a Ge dangling bond (backed by two Ge and one O) with added OH near the interface of GeO2 on Ge(001), 0.8 Å into the Ge from interface 1 by r2SCAN (remark: one site in one model; shallow levels aren't counted; a lower structure may be missing; the passivant also bonds to other atoms; its depth differs with its charge) => charge state stable for all Fermi levels in the Ge band gap 0.00 e
titanium carbide (TiC) in #225, bound N–vacancy pair, with the vacancy on the C site,, nitrogen with 6 Ti in its first coordination shell by r²SCAN+rVV10 on rescaled r²SCAN geometries (remark: not checked against measurements; the lowest interstitial has a host atom off its site, which may take a high barrier to reach; in the undisturbed crystal it would dissolve less, bind to vacancies much more strongly and perhaps move faster) => ZPE-uncorrected E_bind(N_i–vacancy) with attraction taken as positive 4.32 eV, vacancy trap binding energy for the nitrogen interstitial (attraction positive, r2SCAN ZPVE included) 4.32 eV